Ag at the Σ = 9 (221)[11̄0] symmetric tilt grain boundary in fcc Cu, substituting for Cu, 5.21 solute atoms per nm² | r²SCAN + Landauer transport (remark: this method missed its lab check on pure metals' clean boundaries; the solute changed the boundary's structure) | ΔγGB (specific resistance change from the clean GB): -0.026 fΩ m² | areal resistance: 0.222 fΩ m² | ⟨R⟩, average electron reflection probability: 20.2 % | Landauer G/A: 0.9093 ×10¹⁵ S/m²
hydrogen at the (213̄1) twin interface in hexagonal close-packed ruthenium, interstitial, 1.07 solute atoms per nm² | r²SCAN + Landauer transport (remark: this method missed its lab check on pure metals' clean boundaries; may not be converged) | ΔγGB (specific resistance change from the clean GB): 0.002 fΩ m² | areal resistance: 0.769 fΩ m² | ⟨R⟩, average electron reflection probability: 53.9 % | Landauer G/A: 0.7004 ×10¹⁵ S/m²
C at the Σ = 5 (210)[001] symmetric tilt grain boundary in bcc Mo, interstitial, 1.13 solute atoms per nm² | PBEsol + Landauer transport (remark: the same calculation in r2SCAN missed its lab check on pure metals' clean boundaries; may not be converged) | ΔγGB (specific resistance change from the clean GB): -0.014 fΩ m² | areal resistance: 0.894 fΩ m² | ⟨R⟩, average electron reflection probability: 52.8 % | Landauer G/A: 0.5909 ×10¹⁵ S/m²
Cl substituting for Al at the Σ3 (111)[1-10] symmetric tilt grain boundary in CsCl-type RuAl, 3.24 solute atoms per nm² | LAK + Landauer transport (remark: the same calculation in r2SCAN missed its lab check on pure metals' clean boundaries; may not be converged; the boundary changed form in its last relaxation) | ΔγGB (specific resistance change from the clean GB): 0.1 fΩ m² | areal resistance: 1.63 fΩ m² | ⟨R⟩, average electron reflection probability: 69.3 % | Landauer G/A: 0.4256 ×10¹⁵ S/m²
O at the Σ5 (210)[001] symmetric tilt grain boundary in fcc Rh, interstitial, 1.24 solute atoms per nm² | PBEsol + Landauer transport (remark: the same calculation in r2SCAN missed its lab check on pure metals' clean boundaries; may not be converged) | ΔγGB (specific resistance change from the clean GB): 0.021 fΩ m² | areal resistance: 0.338 fΩ m² | ⟨R⟩, average electron reflection probability: 44.2 % | Landauer G/A: 1.306 ×10¹⁵ S/m²
interstitial C at the Σ9 (221)[1-10] symmetric tilt grain boundary in CsCl-type NiAl, 1.35 solute atoms per nm² | LAK + Landauer transport (remark: the same calculation in r2SCAN missed its lab check on pure metals' clean boundaries; a lower structure may exist; may not be converged) | ΔγGB (specific resistance change from the clean GB): 0 fΩ m² | areal resistance: 1.18 fΩ m² | ⟨R⟩, average electron reflection probability: 55.5 % | Landauer G/A: 0.4711 ×10¹⁵ S/m²